{"compound": "cluster of 4 Mg atoms on Ta(110)", "system": "no chemical reaction with the support", "method": "r2SCAN+rVV10", "remark": "this method missed its lab check; a larger cell may hold a lower, longer shape", "relative energy of the upright or heaped isomer with respect to the flat-lying isomer [eV]": 1.47}
{"compound": "substrate-free Hf0.5Zr0.5O2 film with a thickness of 4 cation layers, cut parallel to the (100) plane of the polar Pca21 crystal", "system": "polar c axis, alternating Hf and Zr planes, relaxed in-plane lattice parameters, as-cut areas used, clean surfaces labeled by the as-cut polarization", "method": "r2SCAN+rVV10", "remark": "not checked against measurements; the film left that phase as it relaxed, and what it became depends on the search", "ε_max (in-plane principal, vs. bulk, tensile > 0) [%]": 8.76}
{"compound": "a-InZnO (In:Zn = 2:1)", "system": "O atom (bonded to 4 In and 1 Zn; 2.33 Å from the defect) at an O vacancy holding one H (charge -1; as H on metal; the missing O was bonded to 3 In; nearest metals In at 1.7 Å, In at 2.3 Å, In at 2.5 Å, In at 3.0 Å and In at 3.0 Å)", "method": "HSE06 on r2SCAN geometries", "remark": "such values missed their lab check; a learned potential made the glass; the structure isn't a minimum in HSE06; it may ionize in a larger cell; metals trap two of the electrons, and in HSE06 such forms are almost never as stable as charge +1", "¹⁷O QCC (C_Q) [MHz]": -2.12}
{"compound": "regular Si–O bond near the SiO2/Si0.75Ge0.25(001) interface, with the Si0.75Ge0.25 strained to Si", "system": "0.6 Å into the Si0.75Ge0.25 from interface 1, total charge 0, reaction: Si-O + NH3 → Si-NH2 + H-O", "method": "RPBE + transition-state theory with a kT/h prefactor", "remark": "one path at one site in one model; the bonds that change differ from those named; not checked against measurements", "log10 of the ZPE-corrected forward rate constant in s⁻¹ at 125 °C": -7.7, "log10 of the ZPE-corrected forward rate constant in s⁻¹ at 400 °C": 1.0}
{"compound": "Co (cobalt)", "space_group": "Fm-3m, No. 225", "system": "one phosphorus atom captured by a single vacancy, ferromagnetic, equilibrium vacancy concentration, PH3 and H2 at 1 bar each, assuming no compound formation", "method": "PBEsol on rescaled RPBE geometries", "remark": "not checked against measurements; beyond the dilute limit, so only a formal value", "log10 of the equilibrium concentration of dissolved P in atoms per host atom at 100 °C": 19.7, "log10 of the equilibrium concentration of dissolved P in atoms per host atom at 400 °C": 11.6, "log10 of the equilibrium concentration of dissolved P in atoms per host atom at 800 °C": 8.0}
{"compound": "a-In–Ga–Zn–O with cation ratio In:Ga:Zn = 3:1:1", "system": "Ga atom (bonded to 4 O; 3.12 Å from the defect) at interstitial H (charge +1; as a hydroxyl; nearest metals Zn at 2.3 Å, In at 2.6 Å, In at 2.6 Å, In at 2.6 Å and In at 3.0 Å)", "method": "r2SCAN meta-GGA", "remark": "not checked against measurements; a learned potential made the glass; the structure isn't a minimum in HSE06; includes a lasting rearrangement of the glass; without the cell's charged background, about 0.2 eV higher per unit of positive charge; with the core hole its sign may differ", "initial-state Ga 1s core-level binding energy shift relative to the Ga average in the defect-free film [eV]": 0.34, "initial-state chemical shift of the Ga 1s XPS binding energy from the same atom's defect-free value [eV]": -0.24}
{"compound": "amorphous In-Zn oxide (In:Zn = 5:1)", "system": "12 O atoms (those within 4 Å of the defect) at an O vacancy (charge 0; the missing O was bonded to 4 In; nearest metals In at 1.9 Å, In at 2.3 Å, In at 2.5 Å, In at 2.7 Å and Zn at 3.1 Å)", "method": "r2SCAN meta-GGA", "remark": "not checked against measurements; a learned potential made the glass; it may ionize in a larger cell", "mean O 1s binding energy shift in the initial-state approximation, relative to the same atoms without the defect [eV]": 0.08}
{"compound": "vacant Si site near the boundary between SiO2 and a Si(111) substrate", "system": "4.9 Å on the Si side of interface 1, site bonded to 4 Si atoms", "method": "r2SCAN meta-GGA", "remark": "one site in one model; shallow levels aren't counted; a nearby site is lower; a lower state of another sort isn't counted", "equilibrium charge state at EF = E_VBM of Si [e]": 0.00, "q at EF = E_CBM of Si [e]": -1}